Computed values

Within optB86b-vdW, the Nb2Pd (100) surface in Fmmm (d_slab = 9.0 Å) (remark: doubtful: it includes the strain energy of another functional's geometry) is found to have a surface energy of 2.64 J/m².
the UFe2Si2 (100) surface in I4/mmm (d_slab = 3.9 Å) was studied in LDA (remark: doubtful: it includes the strain energy of another functional's geometry), where its surface energy equals 2.01 J/m².
the SrTiSn3 (11-20) surface in P63/mmc (d_slab = 3.5 Å) was studied in HISS (remark: doubtful: it includes the strain energy of another functional's geometry), where its surface energy equals 1.11 J/m².
The (10-10) surface of AgSb3 in R-3m (12.1 Å film) was studied in HSE06 (remark: doubtful: it includes the strain energy of another functional's geometry), where its surface energy equals 0.26 J/m².
Within PET-MAD-S 1.6 (machine-learned potential), the InAlS2 (010) surface in Ima2 (d_slab = 18.0 Å) is found to have a surface energy of 0.40 J/m².
Within PBEsol, the AgCu (001) surface in Cmmm (d_slab = 4.1 Å) is found to have a surface energy of 1.45 J/m².
Within r2SCAN+rVV10, the Zr2In (001) surface in C2/m (d_slab = 6.9 Å) is found to have a surface energy of 1.67 J/m².
Within LDA, the Mg2InBi (100) surface in Pmmn (d_slab = 13.3 Å) (remark: doubtful: it includes the strain energy of another functional's geometry) is found to have a surface energy of 0.45 J/m².